Computed values

[DFT (PBEsol)] supported Nb_6 cluster on bare θ-TaN(0001), Ta-terminated, lowest heaped or upright form: d_min(Nb-Nb) in the cluster = 2.41 angstrom, d_min(Ta_surf) = 2.55 angstrom, cluster charge by Bader (QTAIM) partitioning = -0.11 e, net Hirshfeld spin moment of the cluster = 0.0 Bohr magnetons, E_adh (vs. isolated cluster at its as-adsorbed geometry, positive if bound) = 20.97 eV
[r²SCAN+rVV10] Nb_3 cluster adsorbed on the α-cristobalite SiO2(101) surface at a coverage of 4.9 single silanols/nm², lowest heaped or upright form: d_min(Nb-Nb) in the cluster = 2.21 angstrom, d_min(O_surf) = 2.31 angstrom, cluster charge by Bader (QTAIM) partitioning = 0.28 e, net Hirshfeld spin moment of the cluster = 0.9 Bohr magnetons, E_adh (vs. isolated cluster at its as-adsorbed geometry, positive if bound) = 1.70 eV